DFT results

Q: What does hybrid DFT (HSE06) give for K2Li4BiSb [Pmm2] ([001] axis strained uniaxially by -2.25%)?
A: The lowest ω_opt(Γ) (< 0 if imaginary) is 62.91 1/cm.

Q: What does PET-MAD-S 1.6 (machine-learned potential) give for SbGaPAs [R3m]?
A: The cell volume per atom is 28.2 Å³/atom.

Q: What does DFT (r2SCAN) give for SiO2 [P21/c] (ε_biax = -1.5% in the (100) plane)?
A: The lowest ω_opt(Γ) (< 0 if imaginary) is 35.96 1/cm, the average high-frequency dielectric constant is 2.201 and the long-wavelength index of refraction (isotropic average) is 1.483.
Experiment gives unstrained SiO2 (amorphous) an electronic permittivity of 2.25 and a refractive index of 1.45 (infrared).

Q: What does r2SCAN+D3(BJ) give for BaCaAu2P2 [P-3m1] (on the lattice of BaCaAg2P2)?
A: The calculated band gap is 0.00 eV.

Task: estimate the DFT (LDA) result for NaAlP2Se6 [C2].
Answer: enthalpy of formation -0.48 eV atom⁻¹

Task: estimate the r2SCAN+D3(BJ) result for Zr3S3SeTe2 [Cm] (+1.5% biaxial strain in the (001) plane).
Answer: maximum distance from Zr to its first-shell neighbors 2.961 angstrom and lattice strain perpendicular to the (001) planes -0.795 %

Task: estimate the DFT (r2SCAN) result for Sc4Au4SnGe3 [P-43m].
Answer: hole effective mass (harmonic mean over directions) 0.242 m_0, largest normal-mode wavenumber at the simulation cell's Brillouin-zone center 254.8 1/cm and ΔE_mix vs. F-43m ScAuSn and F-43m ScAuGe 11.73 meV atom⁻¹

Task: estimate the hybrid DFT (HSE06) result for VAs2 [P6422].
Answer: lowest ω_opt(Γ) (< 0 if imaginary) -34.97 1/cm

Task: estimate the PBEsol+SOC result for LaSi2Al2 [I4/mmm] (fixed LaGa2Al2 cell).
Answer: calculated band gap 0.00 eV

Q: What does rVV10 give for Ag2HfCl6 [P-31m]?
A: The cell volume per atom is 25.6 Å³/atom.

Task: estimate the hybrid DFT (HSE06) result for Au3Ge [Pm-3m] (remark: doubtful: it includes the strain energy of another functional's geometry).
Answer: enthalpy of formation 0.14 eV atom⁻¹

Task: estimate the DFT (LDA) result for In4GaP2Sb3 [R3m] (ε_biax = +1% in the (0001) plane).
Answer: strain energy 1.998 meV atom⁻¹ and average in-plane stress (σxx + σyy)/2 (tensile > 0) 1.099 GPa

Q: What does hybrid DFT (HSE06) give for Au5Al3 [Cmmm]?
A: The cell volume per atom is 16.5 Å³/atom.

Q: What does rMS-RPBEl give for Zr3Te2Se [R32]?
A: The cell volume per atom is 22.7 Å³/atom.

Q: What does DFT-PBEsol give for Li4AgCl5 [R3m] ([1-100] axis strained uniaxially by +1%) (remark: without LO-TO splitting)?
A: The highest optical phonon frequency at Γ is 416 1/cm.

Task: estimate the MACE-MPA-0 (machine-learned potential) result for TiW2NbC4 [Pmm2].
Answer: enthalpy of formation -0.34 eV atom⁻¹

Task: estimate the WC result for AlSb [P42/mnm].
Answer: calculated band gap 0.73 eV
Measurements on AlSb (F-43m) find a band gap of 1.63 eV (300 K).

Task: estimate the DFT (r2SCAN) result for B5N3As2 [Imm2].
Answer: cell volume per atom 8.7 Å³/atom

Task: estimate the rev-vdW-DF2 result for Sc2AsS [P63/mmc].
Answer: calculated band gap 0.00 eV

Task: estimate the MACE-MPA-0 (machine-learned potential) result for CsKLi2O2 [Cm] (remark: without LO-TO splitting).
Answer: highest optical phonon frequency at Γ 634 1/cm

Task: estimate the WC result for Sc2C [I41/amd] (fixed Sc2O cell).
Answer: calculated band gap 0.00 eV

Task: estimate the MN15-L result for Ba2SH2 [P-3m1].
Answer: average electron effective mass 0.78 m_0

Task: estimate the vdW-DF-cx result for Ni5AuPd2 [Cmmm].
Answer: net spin moment 0.47 μ_B/atom

Q: What does DFT-PBEsol give for LiScAuAl [F-43m] (remark: without LO-TO splitting)?
A: The highest optical phonon frequency at Γ is 381 1/cm.